[an optimally tuned hybrid (PBE-based, with a spin-orbit correction)] BaZnO2 (space group P3121): calculated E_g^dir − E_g (optimally tuned hybrid) = 0.01 eV
[an optimally tuned hybrid (PBE-based, with a spin-orbit correction)] Cu4TiS4 (space group I-42m): calculated E_g^dir − E_g (optimally tuned hybrid) = 0.34 eV
[an optimally tuned hybrid (PBE-based, with a spin-orbit correction)] Zr3GeO8 (space group I-42m): calculated E_g^dir − E_g (optimally tuned hybrid) = 0.17 eV
[an optimally tuned hybrid (PBE-based, with a spin-orbit correction)] Zn2Ga2O5 (space group R3m): calculated E_g^dir − E_g (optimally tuned hybrid) = 0.00 eV
[an optimally tuned hybrid (PBE-based, with a spin-orbit correction)] MgAl2GeN4 (space group Pmn21): calculated E_g^dir − E_g (optimally tuned hybrid) = 0.00 eV
[an optimally tuned hybrid (PBE-based, with a spin-orbit correction)] K3GaO3 (space group C2/m): calculated E_g^dir − E_g (optimally tuned hybrid) = 0.00 eV
[an optimally tuned hybrid (PBE-based, with a spin-orbit correction)] Ag3CuCl4 (space group Pmn21): calculated E_g^dir − E_g (optimally tuned hybrid) = 0.00 eV
[an optimally tuned hybrid (PBE-based, with a spin-orbit correction)] kesterite-type Ag2ZnGeS4: calculated E_g^dir − E_g (optimally tuned hybrid) = 0.00 eV
[an optimally tuned hybrid (PBE-based, with a spin-orbit correction)] Ag2BeSiTe4 (space group I-4): calculated E_g^dir − E_g (optimally tuned hybrid) = 0.18 eV
[an optimally tuned hybrid (PBE-based, with a spin-orbit correction)] Bi4Si3O12 (space group I-43d): calculated E_g^dir − E_g (optimally tuned hybrid) = 0.07 eV
[an optimally tuned hybrid (PBE-based, with a spin-orbit correction)] HgBeS2 (space group I-42d): calculated E_g^dir − E_g (optimally tuned hybrid) = 0.00 eV
[an optimally tuned hybrid (PBE-based, with a spin-orbit correction)] AlTaBr8 (space group Cmcm): calculated E_g^dir − E_g (optimally tuned hybrid) = 0.05 eV